Simulation summary

fluorinated monoclinic HfO2(001), with 7.6 bridging F per nm², surface Hf atom (bonded to 4 O and 2 F, and to O of the adsorbate; 1.1 Å below the adsorbate-free surface's top heavy atom) beside adsorbed atomic O, coverage 0.95 per nm²
functional: PBEsol ΔSCF on r2SCAN+rVV10 geometries
remark: its lab check passed, but had no case like this; one of several forms of this termination; the surface is metastable, as it has a lower form; its calibration, in a metal, may not carry over; less sure for a transition metal in a compound
core-level Hf 4f7/2 binding energy (from the vacuum level of the adsorbate-free surface, calibrated to one measured line): 22.62 eV